We ran DFT-HSE06 on a near-interface Ge vacancy in HfO2/Ge(001) (in Ge, 4.7 Å from interface 1 (upper Ge(001) face in contact with HfO2), site coordinated by 4 Ge) (remark: one site in one model; one charge is only metastable; not converged with the cell's size; this method missed its lab check) and found that its unrelaxed charge transition level (-3 → -4, initial-state geometry) with respect to the valence band top of Ge is 1.19 eV, its relaxation energy after the vertical transition from charge -3 to -4 is 0.16 eV, its unrelaxed charge transition level (-4 → -3, initial-state geometry) with respect to the valence band top of Ge is 0.89 eV, its relaxation energy after the vertical transition from charge -4 to -3 is 0.14 eV and its ΔQ = (Σ m_i ΔR_i²)^½ between charge states -3 and -4 is 2.9 amu^½ Å.